Calculated properties

[PET-OMat-S (machine-learned potential)] Au6TiHf3 [Amm2]: minimum optical phonon frequency ω_min at the Γ point (imaginary modes negative) = -40.12 cm^-1